First-principles data

Within HSE06 on r²SCAN geometries, an O atom (bonded to 3 Ga; 3.30 Å from the defect) at an O vacancy holding two H (charge +2; as one H on metal and a hydroxyl; the missing O was bonded to 3 Ga; nearest metals Ga at 1.6 Å, Ga at 2.0 Å, Ga at 2.3 Å, Zn at 3.1 Å and Ga at 3.2 Å) in amorphous Ga-Zn-O with Ga:Zn = 2:1 (remark: such values missed their lab check; a learned potential made the glass) is found to have a quadrupole coupling C_Q of ¹⁷O of 4.67 MHz. PdBi (No. 194) was studied in HSE06 (remark: not checked against measurements), where its ballistic conductance per area (across the (0001) plane) equals 0.695 ×10¹⁵ S/m², its ballistic conductance per area (across the (10-10) plane) equals 0.743 ×10¹⁵ S/m², its ballistic conductance per area (across the (11-20) plane) equals 0.772 ×10¹⁵ S/m², its ballistic conductance per area (across the (10-11) plane) equals 0.724 ×10¹⁵ S/m² and its ballistic conductance per area (mean over all planes) equals 0.721 ×10¹⁵ S/m². the surface reaction MoF6_ads → MoF5_ads + F_ads on Mo(110) with 5.3 × 10¹⁴ cm⁻² of preadsorbed H (cell cross-section 1.12 nm^2) was studied in optB88-vdW//rev-vdW-DF2 (remark: the same calculation in rev-vdW-DF2 missed its lab check on clean surfaces' barriers; DFT didn't follow the whole path; the saddle is mainly another motion than the bond's breaking; the clean surface's value is doubtful; further bonds break past the saddle; it binds differently on the clean surface), where its energy of the transition state less that on the clean surface, both relative to the gas equals -0.20 eV. Within r2SCAN, O vacancy near the amorphous HfO2/amorphous In2O3 interface (6.5 Å into the amorphous In2O3 from interface 1, total charge 0, reaction: the O vacancy + H2 → 2 H on its cations) (remark: one path at one site in one model; more than one step, with one saddle converged; not checked against measurements) is found to have a reverse barrier of 0.71 eV. Within ωB97M-V//ωB97X-D3(BJ), the gas-phase ion-pair formation e⁻ + SiF3(SH) → SiF2(SH)⁺ + F⁻ + e⁻ (remark: not checked against measurements) is found to have a thermochemical threshold energy at 0 K of 11.33 eV. The etch step (*N)2(*NH)SiF + COF2(g) → (*N)2SiF2 + *NH(COF) (COF2 breaking the Si-N back bond (to *NH)) on β-Si3N4(0001) with 6.0 NH2 and 6.0 NH per nm² (1.50 nm² cell) was studied in HSE06-D3(BJ)//r²SCAN+rVV10 (remark: not checked against measurements; other bonds change too), where its reaction energy (from the separated reactants to the product, at the best site found) equals 0.80 eV. the gas-phase dissociative ionization e⁻ + Fe(CO)3(SMe2) → Fe(CO)2(SMe2) + CO⁺ + 2 e⁻ was studied in B2GP-PLYP-D3(BJ)//ωB97X-D3(BJ) (remark: not checked against measurements; a ground state's spin is unsure; spin-contaminated; an electronic state is unsure), where its thermochemical threshold energy at 0 K equals 16.07 eV. Within HSE06, Ag on Si's site next to interstitial H in diamond cubic Si (Fd-3m) (charge -1, spin 1/2, about Cs symmetry, nucleus: Ag with 1 H at 1.76 Å and 4 Si at 2.36 to 2.79 Å, part of the defect, 2.45 Å from the atom with the most spin) (remark: not fully relaxed) is found to have a net spin on the atom (in its Voronoi cell) of 0.154 electrons, a net s spin on the atom (in its PAW sphere) of -0.002 electrons, a net p spin on the atom (in its PAW sphere) of 0.026 electrons and a net d spin on the atom (in its PAW sphere) of 0.039 electrons. MoOCl4 adsorbed on a full inhibitor layer of bis(dimethylamino)dimethylsilane (bound by SiMe2(NMe2)2 + H* → SiC4H12N* + C2H7N; 1.8 per nm²) on a-Al2O3 (7.2 OH/nm²) (simulation cell cross-section 1.11 nm²) was studied in transition-state theory on optB88-vdW//r²SCAN+rVV10 (remark: not checked against measurements; one patch of a glass that a learned potential made; the slab has a lower form; with estimated vibrations), where its Arrhenius activation energy of molecular desorption (400 °C) equals 0.77 eV, its log10 of the rate constant of molecular desorption in s⁻¹ (250 °C) equals 9.1, its log10 of the rate constant of molecular desorption in s⁻¹ (400 °C) equals 10.8 and its log10 of the rate constant of molecular desorption in s⁻¹ (550 °C) equals 11.9. Within ωB97X-D3(BJ), gaseous CF3NO⁻ (doublet, anion of: trifluoronitrosomethane) is found to have a shortest C-F bond length of 1.362 Å, a longest C-F bond length of 1.375 Å, a C-N distance of 1.399 Å and a N-O distance of 1.308 Å. Within r²SCAN on r²SCAN+rVV10 geometries, intact adsorbed SiMe3Cl on pristine Ir(111) (adsorbate coverage of 0.98 per nm²) (remark: at best metastable, as a reacted form is lower) is found to have a work function with the adsorbate of 4.29 eV. Within RPBE ΔSCF on r²SCAN+rVV10 geometries, a Hf atom (bonded to 4 Cl, and to Al of the surface) of intact adsorbed HfCl4 on pristine RuAl(110) (adsorbate coverage of 1.00 per nm²) (remark: not checked against measurements; at best metastable, as a reacted form is lower; less sure for a transition metal in a compound) is found to have a core-level Hf 4f7/2 binding-energy shift (relative to Hf bonded to 4 Cl in gaseous HfCl4, after adding the adsorbate-free surface's work function) of -3.86 eV. Cl-substitutional C in freestanding ML BiOCl was studied in r²SCAN+rVV10 (remark: the same atoms are lower as another defect; one charge is never the lowest in HSE06 (negative U); such values missed their lab check), where its transition level above valence band (+2/+1) equals 2.44 eV, its transition level below conduction band (+2/+1) equals 0.75 eV, its transition level relative to the vacuum level (+2/+1) equals -5.27 eV, its transition level above valence band (+1/0) equals 3.01 eV, its transition level below conduction band (+1/0) equals 0.18 eV and its transition level relative to the vacuum level (+1/0) equals -4.70 eV. Within LAK on r²SCAN geometries, a Zn atom (bonded to 4 O; 2.60 Å from the defect) at an O vacancy holding one H (charge +1; as H on metal; the missing O was bonded to 3 In and 1 Zn; nearest metals In at 1.9 Å, In at 2.5 Å, Zn at 2.6 Å, In at 2.7 Å and In at 3.3 Å) in amorphous In-Ga-Zn oxide (In:Ga:Zn = 2:1:1) (remark: such values missed their lab check; a learned potential made the glass; includes a lasting rearrangement of the glass) is found to have a quadrupole coupling C_Q of ⁶⁷Zn of -28.9 MHz. Within r²SCAN-D4//ωB97X-D3(BJ), the product-side complex on the gas-phase ligand-exchange pathway from AlF3 + AlCl3 to AlClF2 + AlCl2F (2S+1 = 1) (remark: not checked against measurements) is found to have an enthalpy at 298 K relative to the separated reactants of -199.9 kJ/mol. Ru(0001) with adsorbed RuO(OH) was studied in RPBE//rev-vdW-DF2 (remark: the same calculation in rev-vdW-DF2 missed its lab check), where its formation energy (against Ru(s), H2O(g) and H2(g)) equals 1.09 eV. Tetrakis(dimethylamido)hafnium adsorbed on a full inhibitor layer of dichlorodimethylsilane (bound by SiMe2Cl2 + H* → SiC2H6Cl* + HCl; 2.8 per nm²) on a-SiO2 (4.1 OH/nm²) (at a gas pressure of 10 Pa, in a 1.45 nm² simulation cell) was studied in transition-state theory on r²SCAN+rVV10 (remark: not checked against measurements; one patch of a glass that a learned potential made; the slab has a lower form; with estimated vibrations), where its log10 of the equilibrium fractional coverage by the intact molecule, ignoring reactions (250 °C) equals -9.6. Within ωB97M-V//ωB97X-D3(BJ), gaseous AlH(iPr) (name: hydrido(isopropyl)aluminium) is found to have a Al 3p share of the extra electron's orbital in the relaxed anion of 51 %, a Al 3s share of the extra electron's orbital in the relaxed anion of 28 %, a C 2p share of the extra electron's orbital in the relaxed anion of 8 %, a H 1s share of the extra electron's orbital in the relaxed anion of 8 %, a share of the extra electron's orbital in the relaxed anion that lies outside the free atoms' occupied shells of 4 % and a root-mean-square radius of the extra electron's orbital in the relaxed anion of 2.2 Å. Within PBEsol ΔSCF on r²SCAN+rVV10 geometries, a C atom (bonded to H, C and N; 3.0 Å above the adsorbate-free surface's top heavy atom) of intact adsorbed imidazole on pristine TiN(100) (adsorbate coverage of 0.86 per nm²) (remark: its lab check passed, but had no case like this; the hole is probably overscreened in this small cell) is found to have a core-level C 1s binding energy (from the Fermi level, calibrated to one measured line) of 286.33 eV. The reaction O-H* + Hf(NMe2)4 → O-Hf(NMe2)3* + HNMe2 (Hf(NMe2)4 = tetrakis(dimethylamido)hafnium) on a-InGaZnO4 (6.9 OH/nm²) (at a gas pressure of 10 Pa, in a 1.16 nm² simulation cell) was studied in transition-state theory on r²SCAN+rVV10 (remark: not checked against measurements; a lower, reacted state exists; one patch of a glass that a learned potential made; the slab has a lower form), where its Arrhenius activation energy of desorption of the gaseous product (250 °C) equals 0.84 eV, its log10 of the prefactor of desorption of the gaseous product in s⁻¹ (250 °C) equals 18.7 and its log10 of the rate constant of desorption of the gaseous product in s⁻¹ (250 °C) equals 10.6. t-ZrO2:Tm (P42/nmc) with 18.8% Tm on the cation sublattice and 4.69% charge-compensating V_O on the O sublattice (0 GPa, Zr26Tm6O61 quasirandom supercell, single configuration) was studied in PBEsol (remark: not checked against measurements; nearer to cubic than to tetragonal), where its shortest edge of the pseudocubic cell equals 5.118 Å, its middle edge of the pseudocubic cell equals 5.119 Å and its longest edge of the pseudocubic cell equals 5.123 Å. Within rev-vdW-DF2, the reaction iPr-amd* → CH3CH(CH3)NC(CH2)NCH(CH3)CH3* + H* on Si-terminated NiSi2(111) (iPr-amd: N,N'-diisopropylacetamidinate) (remark: this method missed its lab check) is found to have an activation barrier from the adsorbed reactant of 0.87 eV. Within r2SCAN, an O atom (bonded to 3 In; 3.34 Å from the defect) at an O vacancy (charge 0; the missing O was bonded to 1 In, 1 Ga and 2 Zn; nearest metals Zn at 1.6 Å, Zn at 1.7 Å, In at 2.1 Å, Ga at 2.9 Å and Ga at 3.7 Å) in amorphous In-Ga-Zn oxide (In:Ga:Zn = 1:1:2) (remark: not checked against measurements; a learned potential made the glass; includes a lasting rearrangement of the glass; with the core hole its sign may differ) is found to have an initial-state O 1s binding-energy shift (relative to its element's mean in the defect-free film) of -0.21 eV and an initial-state O 1s binding-energy shift (relative to the same atom without the defect) of 0.07 eV. Within B2GP-PLYP-D3(BJ)//ωB97X-D3(BJ), gaseous ZrCl3(OMe) (name: trichloro(methoxo)zirconium) (remark: not checked against measurements) is found to have a vertical ionization energy of 11.47 eV, an adiabatic ionization energy of 10.66 eV, a vertical electron affinity of 0.09 eV, an adiabatic electron affinity of 0.89 eV and an anion vertical detachment energy of 1.77 eV. An O atom (neighbours Zn at 1.94 Å (which has 5 O), In at 2.12 Å (5 O), In at 2.31 Å (6 O), In at 2.33 Å (6 O)) in amorphous In-Ga-Zn oxide (In:Ga:Zn = 3:1:2) (defect-free, quenched sample 1) was studied in HSE06 ΔSCF on r²SCAN geometries (remark: not checked against measurements; a learned potential made the glass), where its core-level O 1s binding-energy shift (relative to its element's mean in the defect-free film) equals 0.21 eV. Within r²SCAN+rVV10//rev-vdW-DF2, SiHF* → SiH* + F* on W(110) (remark: the same calculation in rev-vdW-DF2 missed its lab check) is found to have an activation barrier from the adsorbed reactant of 0.93 eV. Within rev-vdW-DF2//r²SCAN+rVV10, the reaction MoCl5 → MoCl4* + Cl* at a full inhibitor layer of acetylacetone (enol) (bound by Hacac → C5H7O2* + ½ H2; 2.7 per nm²), less one molecule per cell, on bare Cu(111) surface (simulation cell cross-section 1.48 nm²) (remark: not checked against measurements; an unconfirmed saddle) is found to have a transition-state energy (relative to the separated reactants) of -2.73 eV, an activation barrier (from the adsorbed state) of 0.30 eV and a shift of the transition-state energy by the inhibitor (inhibited less uninhibited surface, each at its best site) of -0.34 eV. Within HSE06 on r²SCAN+rVV10 geometries, wurtzite AlN co-doped with Mg (8.33% of cation sites) and Ti (8.33% of cation sites) ((0001) film, in-plane biaxial strain +3%, a single quasi-random Al40Mg4Ti4N48 configuration) (remark: this method missed its lab check) is found to have a calculated band gap (counting any defect levels) of 3.03 eV. wurtzite AlN with Zn on 25% of the cation sites and V on 12.5% of the cation sites (stress-free, one quasi-random Al30Zn12V6N48 cell) was studied in HSE06, where its longitudinal sound speed along c at open circuit equals 8.77 km/s. the aqueous cleavage of the Ge-H bond of GeH(GeH3)2-H (a cluster model of germanium) by water (4 further explicit waters, in pure water, direct path with no adduct) was studied in ωB97M-V/SMD//B3LYP-D4 (remark: this method missed its lab check; ωB97M-V's barriers for Ge and SiGe are far above those from measured etch rates), where its gas-phase electronic part of the Gibbs energy barrier at 25 °C equals 168.9 kJ/mol, its continuum solvation part of the Gibbs energy barrier at 25 °C equals -26.7 kJ/mol, its zero-point part of the Gibbs energy barrier at 25 °C equals -6.9 kJ/mol, its thermal enthalpy part of the Gibbs energy barrier at 25 °C equals -3.5 kJ/mol and its entropic (-TΔS) part of the Gibbs energy barrier at 25 °C equals 58.1 kJ/mol. Within LAK ΔSCF on r²SCAN geometries, an Al atom (bonded to 3 O at 1.75 to 1.80 Å and 2 Pt at 2.55 to 2.73 Å; 2.2 Å into the amorphous Al2O3 from the electrode's outer plane) in a stack of a-Al2O3 with Pt(111) top and bottom electrodes (remark: atoms' shifts narrowly missed their lab check; one small model of the interface; the shift's zero is unsure by a few tenths of an eV; the frozen core made Al's shifts 12% off in test molecules) is found to have a core-level Al 2p binding-energy shift (relative to the mean line 3 to 5.5 Å from the metal in the amorphous Al2O3) of -0.74 eV. the aqueous cleavage of the Si-N bond of Si(NH2)2-NH in the ring Si(NH2)2NH(SiH2NH)3 (a cluster model of silicon nitride) by HF (3 further explicit waters, etchant at 1 mol/L, associative path) was studied in LC-ωPBE-D3(BJ)/SMD//B3LYP-D4 (remark: this method missed its lab check; the change with temperature is unreliable; probably overstates the barrier, as another protonated group would leave first; ωB97M-V's Si-N barriers are far below those from measured etch rates), where its log10 of the Eyring rate per bond in s⁻¹ (80 °C, 1 mol/L of etchant) equals 4.0.